First-principles data

Crystal	Functional	Remark	Result
Hf0.46Zr0.36Al0.18O1.56N0.23 glass	r2SCAN+rVV10	a learned potential made the glass; this method failed its lab check; its conductivities tend to be low	κ_AF(300 K) 0.862 W m⁻¹ K⁻¹; thermal diffusivity (300 K) 0.345 mm²/s
SiO2-MgO-Al2O3 glass (molar ratio 56.5:30.5:13)	r2SCAN+rVV10	a learned potential made the glass	minimum thermal conductivity at 300 K (Cahill-Pohl model) 1.2 W m⁻¹ K⁻¹; high-temperature k_min from the Cahill model 1.4 W m⁻¹ K⁻¹; longitudinal speed of sound 6.57 km s⁻¹; transverse acoustic velocity 3.70 km s⁻¹